Computed values

crystal, symmetry, method, result
Y2AlB2, Cmmm, r²SCAN, avg. Bader charge (Y) 1.52 e; avg. Bader charge (Al) -0.77 e; avg. Bader charge (B) -1.14 e
In3Sr4Si, Pmm2, r²SCAN, avg. Bader charge (Sr) 1.33 e; avg. Bader charge (In) -1.22 e; avg. Bader charge (Si) -1.65 e